Calculated properties

According to HISS, a V_O filled by two H in amorphous In-Ga-Zn-O, In:Ga:Zn = 2:1:1 (8 electron-trapping sites sampled, Fermi level at the CBM) (remark: a learned potential made the glass; not checked against measurements) has a fraction of sites for which q = +2 is the stable charge state of 100 %.
At the HSE level, low-density amorphous InGaZnO4 (5.53 g/cm³) with one O atom replaced by N (first shell of the O site before the defect is introduced: Ga at 1.85 Å, Zn at 1.87 and 1.97 Å) (remark: a learned potential made the glass; not checked against measurements, and a related check on crystals missed; a single hole may be bound too weakly; one site in one model) shows a U_eff of 0.99 eV.
At the r²SCAN + Boltzmann transport level, face-centred cubic rhodium (111) with a thin melt-quenched SiC cap layer (layer areal density 44 atoms/nm², average of 2 samples, 100 Å² in-plane cell) (remark: this method missed its lab check; a learned potential made the layer) shows a diffuse scattering fraction 1 - p (0 for specular scattering) of 0.861 and a thickness-normalized surface resistivity contribution, Δρ·t per surface, thick film of 4.46 μΩ cm nm.
At the r²SCAN+rVV10//rev-vdW-DF2 level, the reaction star-C4* → CCC* + C* on Ru(0001) (star-C4: three bare carbon atoms around a fourth) (remark: the same calculation in rev-vdW-DF2 missed its lab check) shows an activation energy (E_a) relative to the adsorbed reactant state of 0.69 eV.
At the LAK + Landauer transport level, the bcc Nb(110) / bcc Mo(110) junction (bottom-to-top order, ≤2.4% strain, close-packed directions aligned) (remark: the same calculation in r2SCAN missed its lab check; an idealized interface) shows an area-normalized resistance of 0.865 fΩ m², a mean probability of electron backscattering into the lower Nb for incidence from that side of 65.0 %, a mean probability of electron backscattering into the upper Mo for incidence from that side of 42.5 % and an area-normalized Landauer conductance of 0.6215 ×10¹⁵ S/m².
According to r²SCAN+rVV10//rev-vdW-DF2, dissociation of adsorbed HCl into Cl* and H* on Mo(110) at a Cl precoverage of 8.0 nm⁻² (cell cross-section 1.12 nm^2) (remark: the same calculation in rev-vdW-DF2 missed its lab check on clean surfaces' barriers; the layer rearranges into a higher form than its reference, and a lower one may exist; the saddle is mainly another motion than the bond's breaking) has an activation energy (E_a) relative to the adsorbed reactant state of 0.49 eV and a reverse barrier referenced to the products adsorbed separately of 2.05 eV.
According to harmonic transition-state theory on rev-vdW-DF2, the surface reaction PtF(ads) + H(ads) → Pt(ads) + HF(ads) on Si-terminated PtSi(011) (b < a < c setting) (remark: this method missed its lab check on barriers) has a log10 of the forward reaction rate per site in s⁻¹ at unit coverages and 200 °C of -1.2, a log10 of the forward reaction rate per site in s⁻¹ at unit coverages and 300 °C of 1.2, a log10 of the forward reaction rate per site in s⁻¹ at unit coverages and 400 °C of 2.8 and a common logarithm of the rate constant of the back reaction in s⁻¹ per site, at 300 °C and unit coverages of 5.9.
According to r²SCAN-D4//PBE0-D3(BJ), the gas-phase reaction GeCl3(acac) → GeCl3 + acac (acac: acetylacetonato) (remark: not checked against measurements) has a bond dissociation enthalpy at 298 K of 276.3 kJ mol⁻¹.
According to r²SCAN, the (110) antiphase boundary in AlAs (F-43m, cubic) (after in-plane rigid-body translation from the ideal structure, 3% compressive strain normal to the plane, including work against the constant stress, fault spacing 30 Å) (remark: not checked against measurements) has a computed band gap of the perfect crystal of 1.559 eV.
At the RPBE on r²SCAN geometries level, interstitial Ag in Ta (Im-3m, cubic) (remark: not checked against measurements) shows an Ag defect formation energy (reference: elemental bulk Ag) of 5.22 eV.
According to ωB97M(2)//PBE0-D3(BJ), the gas-phase reaction Ge(NEtMe)4 + H2S → Ge(NEtMe)3(SH) + HNEtMe (remark: not checked against measurements) has a reaction enthalpy at 298 K of -29.4 kJ mol⁻¹.
At the harmonic transition-state theory on r²SCAN+rVV10//rev-vdW-DF2 level, SiHBr(ads) → SiBr(ads) + H(ads) on Si-terminated C54-phase TiSi2(111) (remark: the same calculation in rev-vdW-DF2 missed its lab check on barriers) shows a log10 of the rate constant of the forward reaction in s⁻¹ at 200 °C of 6.9, a log10 of the rate constant of the forward reaction in s⁻¹ at 300 °C of 7.9, a log10 of the rate constant of the forward reaction in s⁻¹ at 400 °C of 8.7 and a common logarithm of the rate constant of the back reaction in s⁻¹ per site, at 300 °C and unit coverages of 8.9.
According to r²SCAN+rVV10, wurtzite AlN with Mg on 8.33% of the cation sites and Si on 8.33% of the cation sites ((0001) film at 0% biaxial strain, one quasi-random Al40Mg4Si4N48 cell) (remark: not checked against measurements) has a static dielectric constant in the c-plane, strain-clamped of 7.94 and a static dielectric constant along c at fixed strain of 9.31.
At the a collision-limit estimate on r²SCAN-D4//PBE0-D3(BJ) level, the gas-phase reaction AlCl2(OAc) → AlCl2 + OAc (remark: not checked against measurements) shows a common logarithm of an upper bound on the high-pressure-limit rate constant in s⁻¹ at 200 °C of -39.2, a common logarithm of an upper bound on the high-pressure-limit rate constant in s⁻¹ at 300 °C of -28.9 and a common logarithm of an upper bound on the high-pressure-limit rate constant in s⁻¹ at 400 °C of -21.7.
At the RPBE level, 6-atom aluminum cluster on the (0001) surface of cobalt (most stable structure located, not reacted with the substrate) (remark: the same calculation in r2SCAN+rVV10 missed its lab check; a larger cell may hold a lower, longer shape) shows an energy gain per atom on clustering of isolated adatoms (positive if clustering is favourable) of 0.43 eV, an energy cost of splitting off one atom as an isolated adatom of 0.71 eV, a per-atom energy with the bulk metal as zero of -0.40 eV, an E_b/n relative to isolated gas-phase atoms (positive = bound) of 3.56 eV, an energy required to break up into separate 4- and 2-atom clusters on the surface of 1.02 eV and an energy required to break up into separate 3- and 3-atom clusters on the surface of 0.71 eV.
At the PBEsol on r²SCAN geometries level, a neutral vacancy on the C sublattice in MoC (P-6m2, hexagonal) (rich conditions defined by equilibrium with the elemental solids or by vacancy formation energies falling to zero, other intermetallic or compound phases disregarded) (remark: not checked against measurements) shows an energy of formation at Mo-rich chemical potentials of 1.67 eV and an energy of formation at C-rich chemical potentials of 2.12 eV.
At the rev-vdW-DF2 level, the decomposition CHNH* → CNH* + H* over Al-terminated γ-TiAl(110) shows a d_TS(C-H), breaking bond of 1.61 Å, a ν‡ (magnitude of the imaginary frequency, fixed slab) of 795 1/cm, a Bader charge on the adsorbate in the transition state (net) of -2.32 e and a ZPE difference between transition state and initial state of -0.13 eV.
According to r²SCAN + a Boltzmann size-effect model, B20 CoSi ((111) single crystal, in-plane transport perpendicular to [10-1], fully diffuse surface scattering (p = 0)) (remark: not checked against measurements; its bulk resistivity comes from a calculation that missed its lab check; leaves out conduction by topological surface states) has a ρ(295 K) of a square wire, w = h = 5 nm of 345 μΩ-cm, a ρ(295 K) of a square wire, w = h = 10 nm of 220 μΩ-cm and a ρ(295 K) of a square wire, w = h = 20 nm of 150 μΩ-cm.
According to r²SCAN+rVV10, layered hexagonal (held flat) Al0.75Sc0.25N with Zn on 2.08% of the cation sites and O on 2.08% of the anion sites (stress-free, one quasi-random Al35Sc12ZnN47O cell) has an average Bader charge of Al of 2.52 e, an average Bader charge of Sc of 1.88 e, an average Bader charge of Zn of 1.16 e, an average Bader charge of N of -2.35 e and an average Bader charge of O of -1.59 e.
At the PBEsol (partly with r²SCAN force constants) + T-matrix and Boltzmann transport level, As on Zn's site in wurtzite ZnO (P63mc) (charge +1, no free-carrier scattering, 1e20 defects/cm³, averaged over directions) (remark: the same calculation in r2SCAN missed its lab check on dopants that give free carriers; the defect's scattering is probably a little low; rough, as an atom is too loosely held to be harmonic; rough, as it relaxed to another structure than r2SCAN's; that move may be an artifact of one k-point) shows a lattice thermal conductivity κ_L at 200 K of 21.9 W/(m K), a lattice thermal conductivity κ_L at 400 K of 14.6 W/(m K) and a lattice thermal conductivity κ_L at 600 K of 10.6 W/(m K).
At the B3LYP-D4/C-PCM with no outer waters level, [Pt(C2O4)(H2O)2] (solvent: water) (square planar, singlet, ligand bound by 2 carboxyl O; ligand, in any protonation state: oxalate) shows a Pt–O_carboxyl bond distance of 2.002 Å and a Pt–O distance to the aqua ligand of 2.075 Å.
At the a collision-limit estimate on r²SCAN-D4//PBE0-D3(BJ) level, the gas-phase reaction Zr(MeCp)(NMe2)3 → Zr(MeCp)(NMe2)2 + NMe2 (remark: not checked against measurements) shows a common logarithm of an upper bound on the high-pressure-limit rate constant in s⁻¹ at 200 °C of -15.6, a common logarithm of an upper bound on the high-pressure-limit rate constant in s⁻¹ at 300 °C of -9.4 and a common logarithm of an upper bound on the high-pressure-limit rate constant in s⁻¹ at 400 °C of -5.1.
According to B2GP-PLYP-D3(BJ)//ωB97X-D3(BJ), IrF(CO)2⁻ formation through loss of neutral CO in DEA to gaseous IrF(CO)3 (remark: not checked against measurements) has a 0 K thermochemical limit for the reaction of -0.52 eV.
According to LC-ωPBE-D3(BJ)/SMD//B3LYP-D4, the aqueous cleavage of the In-O bond of [In(OH)3-OSi(OH)3]⁻ (a cluster model of a silicate of In) by H2O2 (keeping its O-O bond) (explicit solvation by 3 extra H2O, etchant conc. 1 M, alternate mechanism to the lowest found, via initial addition of the new ligand to the metal) (remark: this method missed its lab check; the metal has fewer neighbors than in many solids, so may react far more easily than its film; the metal may hold too few waters; ωB97M-V's barriers on metals are below measured ones; forms with a further bridge, which can be much lower, were left out) has a Gibbs free energy barrier at 25 °C (largest rise from the reactants or any preceding minimum) of 41.1 kJ mol⁻¹.
At the ωB97X-D3(BJ) level, the transition state of the gas-phase oxidative addition Co(CH2CHCH2)(CO)2 + HCl → CoH(CH2CHCH2)Cl(CO)2 (singlet path) shows an unsigned imaginary frequency ν_i of 529 1/cm and a sum of Hirshfeld atomic charges Σq over the fragment from reactant 1 of 0.10 e.
According to harmonic transition-state theory on optB88-vdW//rev-vdW-DF2, the splitting of an adsorbed H2 molecule into 2 H adatoms on O-precovered Rh(111), O coverage 7.9 nm⁻² (cell cross-section 1.01 nm^2) (remark: the same calculation in rev-vdW-DF2 missed its lab check on clean surfaces' barriers; the layer rearranges into a higher form than its reference, and a lower one may exist; the search may have missed a lower arrangement of the layer; getting through the layer probably has a higher barrier) has a log10 of the rate constant of the forward reaction in s⁻¹ at 200 °C of 6.9, a log10 of the rate constant of the forward reaction in s⁻¹ at 300 °C of 7.5, a log10 of the rate constant of the forward reaction in s⁻¹ at 400 °C of 7.9, a common logarithm of the rate constant of the back reaction in s⁻¹ per site, at 300 °C and unit coverages of 9.2 and a log10(s_r) at 300 °C, with s_r the reactive sticking coefficient without blocking by the layer of -3.9.
At the r²SCAN + Boltzmann transport with a constant mean free path level, La2Al2I (P63/mmc, hexagonal) (DFT-r2SCAN optimised crystal structure) (remark: this method missed its lab check; without dispersion, so weakly bound layers or chains may lie too far apart; the mean Hall coefficient's sign depends on the scattering that is assumed; so anisotropic that a polycrystal's value can lie far from the mean) shows an ordinary Hall coefficient R_0 at 295 K in a weak field parallel to a (negative for electron-like carriers) of 1.77 ×10⁻¹⁰ m³/C, an ordinary Hall resistivity per unit field ρ_H/B at 295 K for weak B along c (negative for electron-like conduction) of -3.35 ×10⁻¹⁰ m³/C and an ordinary R_H at 295 K (low-field limit, directional average, negative if electron-like) of 0.061 ×10⁻¹⁰ m³/C.
At the LAK + Boltzmann transport level, Si-terminated C54 TiSi2(010) under a thin melt-quenched Al2O3 layer (layer of 49 atoms per nm², mean of 2 samples, cut with its top layer 0.72 Å above the next (Ti) layer, 163 Å² surface cell, with a the shortest axis and c the longest) (remark: the same calculation in r2SCAN missed its lab check on pure metals; a learned potential made the layer; the bare face reconstructs in this cell) shows a diffuse scattering fraction 1 - p (0 for specular scattering) of 0.836, a resistivity increase due to surface scattering times film thickness, per surface, for thick films, averaged over the direction of current flow of 16.19 μΩ cm nm, a (ρ − ρ_bulk)·d per surface of a thick film, current parallel to [100] of 15.57 μΩ cm nm and a (ρ − ρ_bulk)·d per surface of a thick film, current parallel to [001] of 16.84 μΩ cm nm.
According to GGA-PBEsol, MgAl2 (I41/amd, tetragonal) (DFT-r2SCAN optimised crystal structure) has a ⟨v_F⟩ of 11.9 ×10⁵ m/s.
According to CCSD(T)//ωB97X-D3(BJ), gas-phase ligand exchange between NbI5 and AlCl3 to form NbClI4 and AlCl2I (remark: not checked against measurements) has an enthalpy of reaction at 298 K of 9.8 kJ mol⁻¹.
At the HSE06 on r²SCAN geometries level, an In atom (with a share of the trapped electrons; neighbours O at 2.07, 2.11 and 2.16 Å; nearest metal In at 2.80 Å; 1.76 Å from the defect) at an O vacancy (charge 0; the missing O was bonded to 4 In; nearest metals In at 1.8 Å, In at 2.0 Å, In at 2.6 Å, In at 3.0 Å and In at 3.7 Å) in amorphous In2O3 (remark: such values missed their lab check, which had only other elements; a learned potential made the glass; it may ionize in a larger cell) shows a ¹¹⁵In nuclear quadrupole coupling constant (C_Q) of 243 MHz and a quadrupolar asymmetry of 0.63.
At the scalar-relativistic r²SCAN level, the Si + Kr system (two neutral atoms in free space) (lowest-energy electronic solution found, head-on encounter, energy as E_CM) (remark: not checked against measurements) shows a turning-point distance for a collision energy of 1000 eV of 0.508 Å and a turning-point distance for a collision energy of 3000 eV of 0.3317 Å.